Within r2SCAN+rVV10 with HSE06 band edges, Pmn21 Cu2HgSiS4(110) grown on Fd-3m ZnRh2O4(111) is found to have a VBM of Cu2HgSiS4 relative to ZnRh2O4 of 0.45 eV and a CBM of Cu2HgSiS4 relative to ZnRh2O4 of -0.84 eV.